{"compound": "Ta substituting for one Ti atom 4.2 Å beneath the Si-terminated (021) surface of C49-TiSi2", "system": "lattice constants in the order a < c < b", "method": "RPBE on rescaled rev-vdW-DF2 geometries", "remark": "the same calculation in rev-vdW-DF2 missed its lab check on pure metals; the real surface would probably be partly covered by its own adatoms", "substitution energy (Ta taken from solid Ta, Ti returned to solid Ti) [eV]": 0.46, "segregation energy (from the like site 4.5 Å deep, negative if this site is favored) [eV]": -0.07}
{"compound": "indium replacing one silicon atom in the topmost atomic plane of the cobalt/silicon-terminated (110) surface of CoSi2", "method": "r2SCAN+rVV10 on rescaled rev-vdW-DF2 geometries", "remark": "the same calculation in rev-vdW-DF2 missed its lab check on pure metals", "substitution energy (In taken from gaseous InH3 minus 3/2 H2, Si returned to solid Si) [eV]": -1.74, "segregation energy (from the like site 3.8 Å deep, negative if this site is favored) [eV]": -1.73}
{"compound": "Mn in place of one Cu atom in the top plane of the Cu(100) surface", "method": "r2SCAN+rVV10 on rescaled rev-vdW-DF2 geometries", "remark": "the same calculation in rev-vdW-DF2 missed its lab check on pure metals", "substitution energy (Mn taken from a free Mn atom, Cu returned to solid Cu) [eV]": -3.51, "segregation energy (from the like site 5.4 Å deep, negative if this site is favored) [eV]": -0.15}